First-principles data

compound	space group	method	remark	formation energy [eV per atom]
AgCoB	P4/nmm	r2SCAN meta-GGA	-	0.1
Ti2ZrRh	P4/mmm	MS2	doubtful: it includes the strain energy of another functional's geometry	-0.4
Ga7PSb6	I-4m2	DFT-LDA	-	-0.2
Cu2SnS2Se	Imm2	r2SCAN meta-GGA	-	-0.4
Nb4B2SnAs	P-6m2	r2SCAN meta-GGA	-	-0.6
Ni5Sn	R32	optB88-vdW	doubtful: it includes the strain energy of another functional's geometry	0.0
MgCa2S3	Immm	DFT (PBEsol)	-	-1.9
Na3Li3TePo2	Imm2	DFT (PBEsol)	-	-0.8